Simulation summary

Ca2ZnAs2 [Cmc21]; DFT (r2SCAN); splitting of the top two valence bands 0.00 eV
Ca4HgCl8 [C2/m, #12]; r²SCAN+rVV10; splitting of the top two valence bands 2.31 eV
BaS6 [Pbca, #61]; r²SCAN+rVV10; splitting of the top two valence bands 0.00 eV
Cs2BaAs2O6 [C2/m, #12]; DFT (r2SCAN); splitting of the top two valence bands 0.66 eV
CsBaPaO4 [I4mm]; DFT (r2SCAN); splitting of the top two valence bands 0.20 eV
Pb3Te2Cl2 [C2/m, #12]; r²SCAN+rVV10; splitting of the top two valence bands 0.78 eV
PdC4N2H6Br2 [P21/c, #14]; r²SCAN+rVV10; splitting of the top two valence bands 0.00 eV
Pb(SeH)Br [C2/m, #12]; r²SCAN+rVV10; splitting of the top two valence bands 0.54 eV